First-principles data

At the r2SCAN meta-GGA level, monoclinic SiSn [Cm] shows a length of lattice vector a of 11.70 angstrom, a cell length b of 4.231 angstrom, a c of 14.25 angstrom, a mass density of 4.148 g/cc, a ⟨d_NN⟩ of 2.503 angstrom and a conventional-cell β of 91.20 deg.